Computed values

LDA gives rock-salt-structured BaO with Ba-site Ca substitution (1 in 16 f.u.) (equilibrium R3m lattice, pseudocubic axes a, b, c from shortest to longest) (remark: not checked against measurements) a unit-cell dimension a of 5.403 Å, a unit-cell dimension b of 5.403 Å, a c of 5.403 Å and a formula-unit volume of 39.44 Å3.
HSE06 on r2SCAN geometries predicts that an O atom (neighbours Zn at 1.90 Å (which has 2 O), Zn at 1.99 Å (4 O), In at 2.21 Å (6 O); 2.29 Å from the defect) at an O vacancy holding one H (charge 0; as H on metal; the missing O was bonded to 1 In and 3 Zn; nearest metals Zn at 1.8 Å, Zn at 1.9 Å, In at 2.1 Å, Zn at 2.3 Å and Zn at 3.4 Å) in low-density a-InGaZnO₄ model with ρ = 4.75 g·cm⁻³ (remark: not checked against measurements; a learned potential made the glass; this form is never the stable one in HSE06) has a Fermi contact coupling A_iso of ¹⁷O of -50.8 MHz, a smallest-magnitude principal component of the oxygen-17 hyperfine interaction of -37.6 MHz, an intermediate-magnitude principal value of the ¹⁷O hyperfine tensor of -38.4 MHz and a ¹⁷O hyperfine coupling A_zz (largest-magnitude principal value) of -76.4 MHz.
transition-state theory on r2SCAN+rVV10 gives a single Cu adatom on the Al(111) surface whose outermost layer is one-quarter Ge (remark: not checked against measurements; the adatom is metastable, as it's lower once it enters or rearranges the surface; the added element's arrangement is assumed; only a scale, as the barrier is under 3 kT) a rate per path of the adatom exchange mechanism with a surface-layer atom at 250 °C of 2.2e+11 s⁻¹ and a rate per path of the adatom exchange mechanism with a surface-layer atom at 400 °C of 3.9e+11 s⁻¹.
r²SCAN predicts that GaAlAs2 (P-4m2) with Te on 3.12% of the As sites (6.8×10²⁰ cm⁻³) (ordered alloy, periodic array of neutral dopants, at the undoped r2SCAN lattice) (remark: not checked against measurements) has a change in Fermi level penetration into the conduction band caused by the spin–orbit interaction (undoped host, rigid-band model, matched electron concentration) of -0.001 eV.
binary-encounter-Bethe (BEB) theory on Hartree-Fock orbitals with an ωB97M-V threshold predicts that gaseous Zn(MeCp)2 (name: bis(methylcyclopentadienyl)zinc) (remark: this method missed its lab check) has a total electron ionization (EI) cross-section maximum of 29.7 Å².
harmonic transition-state theory on RPBE//rev-vdW-DF2 predicts that the reaction NiCp(NO)* → Ni(Cp)* + NO* on Si-terminated NiSi2(111) precovered with 2.6 N(CH3)2 per nm² (in-plane cell area 1.15 nm²) (remark: may be too fast, as any rise to the separated fragments isn't counted) has a base-10 logarithm of the reaction probability per incident gas molecule at 300 °C, if not blocked by the layer of -14.5.
HSE06 at r2SCAN's lattice gives Mg on Si's site next to vanadium (V, which isn't a vacancy) on Si's site in 4H-SiC in P63mc (4H polytype, charge -2, C1 symmetry, local vibrational mode: the 3rd highest of 4, mostly of atoms other than the defect's Mg, in a phonon gap) (remark: its lab check passed, but had no case like this) a harmonic wavenumber of 700 cm⁻¹.
r²SCAN gives migration of the nitrogen interstitial in hexagonal AlCTi₂ in P6₃/mmc (highest TS for 2D diffusion in the (001) plane, N coordination: 1 Al + 2 Ti) a shortest nitrogen-aluminum distance of 1.81 Å, a shortest nitrogen-titanium distance of 1.90 Å, a shortest distance from N to any Al site of the undistorted host lattice of 1.42 Å and a jump length of N of 1.82 Å.
r²SCAN predicts that an interstitial lithium atom neighboring the vacancy in Ge (total magnetic moment 2 μB for q = -1 and 1 μB for q = -2) (remark: the spin is unsure; depends on the cell's size; less sure for a partly filled level) has a ΔQ (-1/-2) of 1.13 amu^½ Å and a largest atomic displacement between the -1 and -2 charge states of 0.05 Å.
rev-vdW-DF2//r2SCAN+rVV10 gives α-quartz SiO₂(0001) with 9.7 F per nm², after replacing 2.8 O per nm² by 2 F each (surface area of 1.44 nm² per cell) a vacuum-level shift ΔE_vac from the unmodified surface, with the slab-interior potential as reference of 0.04 eV.
LAK on r2SCAN geometries predicts that a Zn atom (bonded to 5 O at 2.02 to 2.14 Å) in amorphous In-Zn oxide (In:Zn = 1:3) (defect-free, quenched sample 5) (remark: such values missed their lab check; a learned potential made the glass; the sign means little, as η is near 1) has a C_Q(⁶⁷Zn) of -14.7 MHz.
LC-ωPBE-D3(BJ)/SMD//B3LYP-D4 with no outer waters gives the aqueous conversion of [Mn(CH2N5)(OH)(H2O)4] (distorted octahedral, sextet, ligand bound by 1 ring N) to [Mn(CH2N5)(OH)(H2O)2] (tetrahedral, sextet, ligand bound by 1 ring N) (balanced by liquid water; ligand, in any protonation state: 5-aminotetrazolate) (remark: not checked against measurements) a standard free energy change ΔG° at 25 °C of -8.2 kJ mol⁻¹.
RPBE + harmonic transition-state theory on rescaled r2SCAN geometries and vibrations gives migration of the boron interstitial in cubic Mo₃Si in Pm-3n (remark: not checked against measurements; most of the impurity would be trapped at vacancies, so a measured diffusivity would be lower) a common logarithm of the diffusion constant in m² s⁻¹ at 100 °C of -11.2, a common logarithm of the diffusion constant in m² s⁻¹ at 400 °C of -9.2, a common logarithm of the diffusion constant in m² s⁻¹ at 800 °C of -8.4, an activation energy for diffusion from the Arrhenius slope at 400 °C of 0.31 eV and a log10 D_0 (D_0 in m²/s, T = 400 °C) of -6.9.
PBEsol with spin–orbit coupling + Landauer transport predicts that Ag solute at the fcc Ir Σ3 (112)[1-10] STGB (substitutional at Ir site, 1.38 solute atoms/nm²) (remark: the same calculation in r2SCAN missed its lab check on pure metals' clean boundaries; may not be converged) has a ΔRA relative to the clean boundary of 0.021 fΩ m², a specific resistance of 0.622 fΩ m², an average electron reflection coefficient of 54.2 % and a Landauer conductance per unit area of 0.8708 ×10¹⁵ S/m².
HSE06 on r2SCAN geometries gives a Zn atom (neighbours O at 2.00, 2.05, 2.06 and 2.07 Å; H at 1.71 Å; nearest metal In at 3.08 Å; 1.71 Å from the defect) at an O vacancy with one H 2.9 Å away (charge -1; as H on metal; the missing O was bonded to 1 In, 1 Ga and 2 Zn; the metals nearest to the vacant site are Ga at 1.7 Å, In at 1.9 Å, Zn at 2.2 Å, Zn at 2.3 Å and In at 3.6 Å) in amorphous mixed oxide of indium, gallium and zinc in the atomic proportions 3:2:1 (remark: such values missed their lab check; a learned potential made the glass; it may ionize in a larger cell; metals trap two of the electrons, and in HSE06 such forms are almost never as stable as charge +1) a C_Q(⁶⁷Zn) of 17.8 MHz and a quadrupole asymmetry parameter η of 0.47.
TASK gives an O vacancy near the interface of amorphous Al2O3 on amorphous SiO2 (1.7 Å into the amorphous SiO2 from interface 1) (remark: one site in one model; shallow levels aren't counted) a q(E_F = E_VBM), a-Al₂O₃ of 2 e and a thermodynamically stable charge state for E_F at the a-Al₂O₃ CBM of 0.00 e.
r2SCAN ΔSCF on r2SCAN+rVV10 geometries gives a C atom (in C5H7O2; bonded to H and 2 C) of reacted acetylacetone (enol) (split into C5H7O2 (on Zr) and H (on O)) on bare, unpassivated (001) surface of the monoclinic polymorph of ZrO₂ (0.93 nm⁻² coverage) (remark: not checked against measurements; the surface is metastable, as it has a lower form; other products may be lower) a C 1s core-electron binding energy shift (ΔCEBE) from the C whose bonded neighbours are H and 2 C in gas-phase H(acac) of 0.17 eV, an initial-state part of the C 1s shift (relative to C bonded to H and 2 C in gaseous Hacac) of 1.40 eV and a final-state (screening) part of the C 1s shift (relative to C bonded to H and 2 C in gaseous Hacac) of -1.23 eV.
r2SCAN with HSE06 band edges gives Ru on Ba's site in rhombohedral BaTiO3 in R3m (remark: such peaks were too low in GaN) a peak photon energy emitted if hole capture by the +1 charge state is radiative of 1.07 eV.
TASK on r2SCAN geometries gives GaSb (F-43m) with Ge on 3.12% of the Ga sites (5.5×10²⁰ cm⁻³) (periodic array of neutral dopants, at the undoped r2SCAN+rVV10 lattice, no spin-orbit coupling) (remark: the same calculation in HSE06 missed its lab check) a calculated ΔE_g (undoped host, same electron density, jellium background) of -0.003 eV.
LAK on r2SCAN geometries predicts that an O atom (bonded to 2 In, 1 Ga and 1 Zn at 1.83 to 2.22 Å) in amorphous mixed oxide of indium, gallium and zinc in the atomic proportions 2:3:1 (pristine structure from quench run 8) (remark: such values missed their lab check; a learned potential made the glass; the sign means little, as η is near 1) has a ¹⁷O QCC (C_Q) of 2.33 MHz.
LDA predicts that (Mg + Sb)-doped rutile TiO₂ (12-f.u. cell, Ti sites substituted with 2 Mg and 4 Sb) (lowest arrangement found, stress-free, space group Pmmn, the ideal rutile cell's axes a ≤ b, single domain at 0 K and fixed strain) (remark: the same calculation in r2SCAN+rVV10 missed its lab check; undoped rutile TiO2 comes out much too soft) has a ⟨ε_s⟩ of 29.0, a static ε_r (E ∥ a) of 32.9, a b-axis static dielectric constant of 32.9 and a static permittivity ε_c of 21.2.
r²SCAN gives an interstitial iodine atom in orthorhombic RhSi in Pnma (energetically most favorable site, I from gaseous I2 dislodges Si and takes its place, 6 Rh and 4 Si around I, host Si moved off regular sites) (remark: not checked against measurements; the lowest interstitial has a host atom off its site, which may take a high barrier to reach; the small cell strains the interstitial, raising its energy) an E_sol (no ZPE) of 5.96 eV and a zero-point-corrected energy of solution ΔE_sol of 5.99 eV.
PW6B95-D3(BJ)//ωB97X-D3(BJ) gives the reactant complex of the gas-phase ligand exchange Ti(N(CH3)2)4 + BCl3 → Ti(N(CH3)2)3Cl + BCl2N(CH3)2 (S = 0) (remark: not checked against measurements) a relative enthalpy at 298 K (vs. separated reactants) of -156.1 kJ mol⁻¹.
r2SCAN-D4//ωB97X-D3(BJ) predicts that the pre-reactive complex in the gas-phase reaction of ScBr₃ with CH₃C(O)OH forming Sc(CH₃C(O)O)Br₂ and HBr (S = 0) (remark: not checked against measurements) has a relative enthalpy at 298 K (vs. separated reactants) of -168.0 kJ mol⁻¹.